First-principles data

formula	space group	case	theory	remark	result
CoCl2(10-14) with one added CoCl2 unit	-	reaction Co* + Cl* + Hhfac(g) → Co(hfac)* + HCl(g) at the added Co atom (originally bonded to 4 Cl), surface unit cell of 1.49 nm²	RPBE//r2SCAN+rVV10	not checked against measurements; its electronic state is in doubt	reaction energy of the ligand's uptake 0.19 eV
solid LiF	Fm-3m	etch reaction LiF(s) + NH3(g) → Li(NH2)(g) + HF(g)	RPBE//r2SCAN+rVV10	only r2SCAN+rVV10 has a lab check's verdict	overall reaction energy per atom removed 3.96 eV
near-interface O vacancy at SiO2 on fully relaxed Si0.25Ge0.75(001)	-	1.4 Å into the amorphous SiO2 from interface 1, total charge 0, reaction: Si-Si + H2 → Si-H + H-Si	r2SCAN+rVV10	one path at one site in one model; the products have a lower arrangement; not checked against measurements	reverse barrier 1.81 eV
Ni2Si	Pnma, #62	B at a vacancy trap on the Ni sublattice, vacancy-trapped B, energetically preferred among inequivalent Ni sites, 8 Ni nearest neighbours, plus one Si atom transferred from its own site to an Ni site, vacancy creation counted, B source B2H6 with H2 evolved, extracted Ni to the pure element	r2SCAN+rVV10 on rescaled r2SCAN geometries	not checked against measurements	solution energy (without zero-point energy) 2.62 eV; solution energy (with zero-point energy from r2SCAN) 2.25 eV
2H-AlN	-	substitutional Y impurity at the Al site, net spin moment: 1 μB for charge +1, 0 μB for charge 0	HSE06	such values missed their lab check	effective phonon energy (charge +1, along the +1/0 configuration coordinate) 37 meV; relaxation energy (charge 0, from the geometry of charge +1) 0.79 eV; Huang Rhys factor (charge 0, from the geometry of charge +1) 16; effective phonon energy (charge 0, along the +1/0 configuration coordinate) 40 meV; emission width at 0 K (electron capture at charge +1) 0.51 eV
sapphire (Al2O3)	-	substitutional C impurity at the Al site, net spin moment: 1 μB for charge +2, 0 μB for charge +1	HISS	such values missed their lab check	vertical emission energy if radiative (electron capture at charge +2) 6.61 eV; vertical photoionization energy (hole release from charge +2) 2.83 eV
the reaction Al(dmap)(CH3)2* → Al(dmap)(CH3)* + CH3* on Al/Cu-terminated η2-CuAl(001) (axes b < c < a)	-	dmap: 1-dimethylamino-2-propoxide	RPBE//rev-vdW-DF2	this method puts whole depositions too far uphill	reaction energy (each species adsorbed separately) -0.56 eV
silicon (100) surface in the 2×1 reconstruction with one hydrogen atom at each end of every dimer	-	etch step (*Si)2(*SiH)SiH + F2(g) → (*Si)(*SiH)SiHF + *SiF (F2 breaking the Si-Si back bond; biaxially strained by -2%), 1.14 nm² supercell	r2SCAN+rVV10	-	zero-point correction to the reaction energy (from the separated reactants to the product) 0.07 eV
acid-mediated (H3O⁺) hydrolytic scission of the Si–O bond in aqueous SiF3-OGa(OH)2(H2O) (a molecular model of gallium silicate)	-	associative pathway, 3 additional explicit waters, etchant concentration 1 mol/L	ωB97M-V/SMD//B3LYP-D4	this method missed its lab check; the metal has fewer neighbors than in many solids, so may react far more easily than its film; the metal may hold too few waters; forms with a further bridge, which can be much lower, were left out	Gibbs energy barrier at 25 °C (largest rise from the reactants or any minimum reached first) 34.5 kJ/mol; log10 of the Eyring rate per bond in s⁻¹ (25 °C, 1 mol/L of etchant) 6.8
interstitial O near the HfO2/Si(001) interface	-	7.1 Å into the amorphous HfO2 from interface 2, the lower (001) face of Si against HfO2, bonded to 2 Hf + 1 O at charge 0, bonded to 3 Hf at charge -2, Fermi level at the VBM of Si, against O2 molecules	r²SCAN	one site in one model; includes a wider rearrangement of the stack; not converged with the cell's size; its depth differs with its charge; not checked against measurements	formation energy (charge -2) -1.85 eV
reaction of H3O⁺(aq) with the ZrO2 model cluster Zr(OH)3-OZr(OH)3 that hydrolyzes the Zr–O bond	-	1 further explicit water, etchant at 1 mol/L, hydrolysis	ωB97M-V/C-PCM//B3LYP-D4	this method missed its lab check; a structure keeps a stray imaginary mode; the metal has fewer neighbors than in many solids, so may react far more easily than its film; the metal may hold too few waters; with so few waters the barrier may be far off; ωB97M-V's barriers on metals are below measured ones; forms with a further bridge, which can be much lower, were left out	Gibbs energy barrier at 25 °C (largest rise from the reactants or any minimum reached first) 74.9 kJ/mol; log10 of the Eyring rate per bond in s⁻¹ (25 °C, 1 mol/L of etchant) -0.3
hexagonal La2O3 with a bare (0001) surface	-	surface O atom (bonded to O and 3 La; 1.5 Å below the adsorbate-free surface's top heavy atom) beside reacted XeF2 (split into Xe (on La) and 2 × F (on La)), adsorbed at a surface density of 0.83 × 10¹⁴ per cm²	PBEsol ΔSCF on r2SCAN+rVV10 geometries	its lab check passed, but had no case like this; other products may be lower; a little less sure, as it converged slowly	core-level O 1s binding energy (from the vacuum level of the adsorbate-free surface, calibrated to one measured line) 536.32 eV
aqueous [Ce(C3H5O3)(H2O)7]²⁺	-	tricapped trigonal prismatic, doublet, ligand bound by 1 alcohol OH and 1 carboxyl O, protonated at coordinated alcohol O; ligand, in any protonation state: L-lactate	B3LYP-D4/C-PCM with no outer waters	-	highest harmonic wavenumber 3839 cm-1
HfSiO4	I41/amd, #141	defect pair of a substitutional P impurity at the Si site and a substitutional La impurity at the Hf site, charge -1, spin 1/2, about C1 symmetry, nucleus: La with 8 O at 2.31 to 2.49 Å, part of the defect, 3.84 Å from the atom with the most spin	PBEsol on HSE06 geometries	this charge is never the stable one	net spin on the atom (in its Voronoi cell) 0.002 electrons
gaseous Nb(O)Et3	-	name: triethyloxoniobium	ωB97M-V//ωB97X-D3(BJ)	-	change in the cation's energy on relaxing from the neutral's geometry (the cation is rearranged) -1.43 eV; change in the anion's energy on relaxing from the neutral's geometry -0.56 eV
nitrided SiO2 on Si0.75Ge0.25(110) pseudomorphically strained to Si	-	Si dangling bond (backed by two Si and one Ge) (charge -1; 0.3 Å into the Si0.75Ge0.25 from the interface; nearest its centre are Si at 0.0 Å, Si at 2.3 Å and Si at 2.4 Å) in a stack	PBEsol on HSE06 geometries	atoms' shifts narrowly missed their lab check; one small model of the interface	initial-state Si 2p binding-energy shift caused by the defect (one atom 0.0 Å from the defect's centre) -0.97 eV; initial-state Si 2p binding-energy shift caused by the defect (one atom 2.3 Å from the defect's centre) -0.53 eV; initial-state Si 2p binding-energy shift caused by the defect (one atom 2.4 Å from the defect's centre) -0.51 eV; initial-state Ge 2p binding-energy shift caused by the defect (one atom 2.4 Å from the defect's centre) -0.50 eV; initial-state O 1s binding-energy shift caused by the defect (one atom 3.1 Å from the defect's centre) -0.48 eV; initial-state O 1s binding-energy shift caused by the defect (one atom 3.4 Å from the defect's centre) -0.44 eV
clean (11-20) surface of InN	-	reaction C3H8(g) → CH(CH3)2* + H* (dissociative adsorption; CH(CH3)2 goes to the In atom and H to the N atom) at two bonded surface atoms (bare In and bare N), surface cell area 1.40 nm²	r2SCAN+rVV10	the saddle covers only part of the step	zero-point correction to the activation barrier (from the adsorbed state) -0.16 eV; zero-point correction to the transition-state energy (relative to the separated reactants) -0.14 eV
reaction COOH* → CO* + OH* on Si/Ti-terminated C54-TiSi2(131) (axes a < b < c)	-	-	rev-vdW-DF2	this method missed its lab check	activation barrier from the adsorbed reactant 0.48 eV
SiO2(101) (α-cristobalite, 4.9 single silanols/nm²)	-	reaction In-O-H* + GaMe3 → In-O-GaMe2* + CH4 (next cycle's ligand exchange; following O-H* + InMe3 → O-InMe2* + CH4 and then O-InMe2* + H2O → O-InMe(OH)* + CH4 and then O-InMe(OH)* + H2O → O-In(OH)2* + CH4; the grafted In is bonded to one O and one OH of the surface), 1.63 nm² surface cell	rev-vdW-DF2//r2SCAN+rVV10	not checked against measurements; the starting surface has a lower form	adsorption energy before reaction (negative if bound) -0.83 eV; reaction energy (from the separated reactants to the separated products) -1.17 eV; reaction energy (from the separated reactants to the separated products, at the best site found) -1.41 eV; reaction energy (from the separated reactants to the adsorbed products, before desorption) -1.32 eV; desorption energy of the gaseous product 0.14 eV
alpha-SnO	P4/nmm	N on O's site next to a vacancy of O, charge +1	r²SCAN	such values missed their lab check	initial-state O 1s binding-energy shift from the perfect crystal (one atom 4.9 Å from the defect's centre, the lower in value of 2 sorts there) 0.06 eV; initial-state O 1s binding-energy shift from the perfect crystal (one atom 4.9 Å from the defect's centre, the higher in value of 2 sorts there) 0.43 eV
bare NiSi(010), in the setting Pnma, whose b is the shortest axis	-	recoil ejection of Si from the surface, kick along the outward normal to the Si atom, which has 4 Si-Ni and 1 Si-Si bonds to the surface and lies 0.01 Å below the highest atom, 1.13 nm² cell at 0 K	r2SCAN molecular dynamics	not checked against measurements; a weaker kick sends it skimming sideways, and might free it in the end; from the kinematics of one elastic head-on hit from behind, so not a sputtering threshold	minimum He ion energy to give the threshold recoil 16.1 eV; minimum Ne ion energy to give the threshold recoil 7.21 eV; minimum Ar ion energy to give the threshold recoil 7.24 eV; minimum Kr ion energy to give the threshold recoil 9.33 eV; minimum Xe ion energy to give the threshold recoil 12.1 eV; minimum electron energy to give the threshold recoil 83.1 keV
amorphous Ga-Zn mixed oxide with a molar Ga-to-Zn ratio of 1:2	-	Zn atom (neighbours O at 1.95, 1.97 and 2.02 Å; nearest metal Zn at 2.59 Å; 1.95 Å from the defect) with the most spin in its sphere at an O vacancy holding one H (charge 0; as H on metal; the missing O was bonded to 1 Ga and 3 Zn; nearest metals Zn at 1.7 Å, Zn at 2.0 Å, Zn at 2.1 Å, Ga at 2.2 Å and Zn at 3.3 Å)	r²SCAN	not checked against measurements; a learned potential made the glass; the isotropic part lacks core polarization; this form is never the stable one in HSE06	isotropic ⁶⁷Zn hyperfine coupling 307 MHz; principal ⁶⁷Zn hyperfine value (smallest in size) 296 MHz; principal ⁶⁷Zn hyperfine value (middle in size) 298 MHz; principal ⁶⁷Zn hyperfine value (largest in size) 326 MHz
monoclinic (P21/c) HfO2 where La occupies 6.25% of the cation sites and H occupies 3.12% of the anion sites	-	cell and ions relaxed to zero stress, single Hf30La2O62H2 SQS cell	r²SCAN	not checked against measurements	mean optical permittivity 4.57
the gas-phase dissociation Ti(C5Me5)H3⁺ (rearranged) → TiH3 + C5Me5⁺	-	-	ωB97M-V//ωB97X-D3(BJ)	not checked against measurements	dissociation energy at 0 K 3.57 eV
substrate-free ZrO2 film 6 cation layers thick, cut parallel to the (001) plane of the antipolar Pbca crystal	-	orientation indexed to a 10.1 × 5.3 × 5.1 Å cell, clean slab, 1 substitutional La at Zr sites with 1 interstitial H in each 53 Å² lateral cell, dopants in cation layer 1 from the surface	r2SCAN+rVV10	not checked against measurements; includes a lasting rearrangement of the host; the k-mesh can miss a band edge	ionisation energy (face near the dopants) 6.61 eV; ionisation energy (far face) 6.98 eV; electron affinity (face near the dopants) 2.73 eV; electron affinity (far face) 3.11 eV; computed band gap (counting any surface states) 3.88 eV
amorphous InGaZnO4 with 6.9 OH per nm²	-	band of the wag of SiH2 bonded to two O (mixed with the antisymmetric Si-O stretch of O bonded to Ga and Si; one mode per cell) at the reacting site after the step O-H* + O-SiH2(NHtBu)* → (O)2SiH2* + tBuNH2 (earlier: SiH2(NHtBu)2 binds at O-H and loses NHtBu as tBuNH2), 1.2 nm² cell	PBEsol	not checked against measurements; one small patch, and a learned potential made the glass; the product may have lower forms	infrared intensity (per cell, field normal to the surface) 0.0 km/mol
β-ZrF4(-111) slab	-	reaction ZrH* + 3 F* → Zr vacancy + ZrHF3(g) at a top Zr atom (originally bonded to 6 F), surface unit cell of 1.80 nm²	RPBE//r2SCAN+rVV10	not checked against measurements	desorption energy of the etch product 0.65 eV
h-BN-like Zn0.67Mg0.33O with 4.17% Sn and 4.17% compensating vacancies on the cation sublattice, constrained to be planar	-	cell and ions relaxed to zero stress, single Zn28Mg16Sn2O48 SQS cell	LDA	not checked against measurements	energy relative to the wurtzite phase 15.4 meV per formula unit
a single Au adatom at a B step (with a triangular microfacet) of Ru(0001)	-	-	RPBE	-	energy at the step's foot relative to the terrace -0.329 eV
HfZrO4	Pc	Al on Zr's site, net spin 2 μB at charge +1 and 1 μB at charge 0	DD-r2SCAN	the same atoms are lower as another defect; from an extrapolated curve; such values missed their lab check	relaxation energy (charge +1, from the geometry of charge 0) 1.21 eV; Huang Rhys factor (charge +1, from the geometry of charge 0) 37
the gas-phase ion-pair formation e⁻ + Co(CO)(NO)(NCMe) → Co(CO)(NCMe)⁺ + NO⁻ + e⁻	-	NCMe: acetonitrile	CCSD(T)//ωB97X-D3(BJ)	not checked against measurements; some of this molecule's thresholds have a large triples correction	thermochemical threshold energy at 0 K 7.63 eV
(001)-oriented tetragonal P4mm PbTiO3 sandwiched between a SrO-terminated SrRuO3(001) bottom electrode and a SrO-terminated SrVO3(001) top electrode, electrodes shorted	-	17 cation planes thick, ending in TiO2, cubic perovskite SrRuO3 and cubic perovskite SrVO3 strained to fit the film, abrupt single-domain model, polarized away from the top interface, planes counted from the interface that the polarization points away from	r2SCAN+rVV10	not checked against measurements	out-of-plane polar cation-anion offset in cation plane 7 0.23 Å; out-of-plane polar cation-anion offset in cation plane 8 0.27 Å; out-of-plane polar cation-anion offset in cation plane 9 0.22 Å; out-of-plane polar cation-anion offset in cation plane 10 0.27 Å; out-of-plane polar cation-anion offset in cation plane 11 0.22 Å; out-of-plane polar cation-anion offset in cation plane 12 0.27 Å